Calculations on Na4HClBr2 in P2/m with HSE06 (remark: doubtful: it includes the strain energy of another functional's geometry) yield a ΔEf of -1.36 eV atom⁻¹.